1. TeSO₆ in #4: r2SCAN+D4 net magnetic moment μ 0.00 μB per atom